First-principles data

ZrO2 (space group P42/nmc), (100) surface, 9.0 Å film by DFT-LDA => VBM depth below vacuum 5.5 eV
YSc3InN5 (space group Imm2), (010) surface, 6.9 Å film by DFT (PBEsol) => VBM depth below vacuum 3.8 eV